Au1 Sn1 Th1 in No. 44 was studied in r2SCAN, where its E_f equals -0.70 eV atom⁻¹.

As2 Li1 Pd2 Y1 in No. 164 was studied in r2SCAN, where its electrical resistivity due to phonon scattering at 300 K in the direction of highest conductivity, calculated with r²SCAN equals 29.59 μΩ·cm.

Within r2SCAN+rVV10, Ba3 N1 Sn1 in No. 194 is found to have an E_f of -0.78 eV atom⁻¹.

Pd5 Se6 Tl2 in No. 164 was studied in r2SCAN, where its magnetic moment equals 0.00 μB/atom.

orthorhombic MgSiN2 was studied in G0W0 with the Bethe-Salpeter equation (from r2SCAN) (remark: estimated for the indirect exciton, with the direct one at 6.43 eV), where its calculated G0W0+BSE optical gap equals 5.98 eV. Experiment gives MgSiN2 (Pna21) a band gap of 5.6 eV (X-ray emission and absorption).

N1 O3 P1 Zr1 in No. 46 was studied in HSE06, where its calculated VBM–CBM gap equals 4.94 eV.

Within HSE06, As4 Si1 Sr4 in No. 121 is found to have a calculated minimum direct band gap of 1.43 eV.

Within r2SCAN+rVV10, Br7 Cl2 Li9 in No. 225 is found to have a magnetic moment of 0.00 μB/atom.

As6 Sn1 Tc3 in No. 64 was studied in r2SCAN, where its optical dielectric constant equals 25.31.

Ca1 Mg1 O6 Sn2 in No. 146 was studied in r2SCAN, where its electron density-of-states effective mass equals 0.35 m_0, its electron effective mass in the lightest direction equals 0.33 m_0, its electron effective mass in the heaviest direction equals 0.39 m_0, its energy separation to the next conduction band at the CBM equals 3.49 eV, its hole DOS mass equals 18.93 m_0 and its mh* along the lightest direction equals 4.73 m_0.

Cr1 H3 Ta1 in No. 129 was studied in r2SCAN, where its E_f equals -0.05 eV atom⁻¹.

Within HSE06, As2 Cd4 Cs1 I3 in No. 131 is found to have a calculated minimum direct band gap of 1.83 eV and a calculated Eg (with SOC) of 1.68 eV.

Within r2SCAN, ZnC2 in P-3m1 (wavelength: 633, thickness: 10) is found to have a minimum plasma frequency over polarization directions of 0.03 eV, a reflectivity R(λ = 633 nm) of 28 %, a negative of the ratio of the real to the imaginary part of the permittivity at 633 nm of 0.00, a color coordinate L* of 64, a red–green coordinate a* of 0.00 and a yellowness (b*) of -17.

KLiSeO3 in Cc (wavelength: 1064) was studied in crystal optics for second-harmonic generation (r2SCAN's bands, shifted to HSE06's gap), where its spatial walk-off in the optimum phase-matching direction for SHG of 1064 nm light equals 2.8 degrees, its 1064 nm birefringence equals 0.073 and its minimum phase-matchable second-harmonic wavelength λSH equals 270 nm.

Li2ZrBr6 in P-31m was studied in r2SCAN+rVV10 (remark: without LO-TO splitting), where its ω_max(Γ) equals 294 cm^-1.

Within r2SCAN, YBeCl in P-3m1 is found to have an α²F-weighted log-average phonon energy from r2SCAN of 21.5 meV, a r2SCAN London penetration depth λL in the clean limit of 80 nm, a r2SCAN superconducting coherence length in the clean limit of 144 nm, a relative spread of the superconducting gap Δk across the Fermi surface in r2SCAN of 25 % and a twice the first moment of the Eliashberg function α²F(ω) in r2SCAN of 617 meV².